First-principles data

r²SCAN+rVV10 run on Pt(NH3)2(OH)2Cl2 (P2_1/m) finished: per-atom electron population of the occupied O(2p) states = 4.9, centre of gravity of the occupied O 2p states with respect to the top of the valence band = -3.21 eV, per-atom electron population of the occupied Cl(3p) states = 5.5, centre of gravity of the occupied Cl 3p states with respect to the top of the valence band = -2.03 eV
DFT-r2SCAN run on KEuMnH6 (F-43m) finished: per-atom electron population of the occupied Mn(3d) states = 5.7, centre of gravity of the occupied Mn 3d states with respect to the top of the valence band = -2.73 eV, per-atom electron population of the occupied H(1s) states = 1.3, centre of gravity of the occupied H 1s states with respect to the top of the valence band = -4.09 eV
DFT-r2SCAN run on Ce(TeO3)2 (P2_1/c) finished: per-atom electron population of the occupied Ce(5d) states = 1.3, centre of gravity of the occupied Ce 5d states with respect to the top of the valence band = -3.28 eV, per-atom electron population of the occupied Ce(4f) states = 0.8, centre of gravity of the occupied Ce 4f states with respect to the top of the valence band = -1.54 eV, per-atom electron population of the occupied Te(5s) states = 1.4, centre of gravity of the occupied Te 5s states with respect to the top of the valence band = -7.83 eV
r²SCAN+rVV10 run on Sr4BiNTe (Cmcm) finished: per-atom electron population of the occupied Te(5s) states = 1.8, centre of gravity of the occupied Te 5s states with respect to the top of the valence band = -11.39 eV, per-atom electron population of the occupied Te(5p) states = 5.3, centre of gravity of the occupied Te 5p states with respect to the top of the valence band = -3.10 eV